Simulation summary

With r²SCAN + a Boltzmann size-effect model, we obtain for Sc$_2$RuIn in P4/mmm ((001) top surface, current in that plane and perpendicular to [100], single crystal with fully diffuse surfaces) (remark: not checked against measurements; its bulk resistivity comes from a calculation that missed its lab check) a thin-film resistivity at 295 K (5 nm thick) of 27.4 μΩ cm, a thin-film resistivity at 295 K (10 nm thick) of 23.2 μΩ cm and a thin-film resistivity at 295 K (20 nm thick) of 20.7 μΩ cm.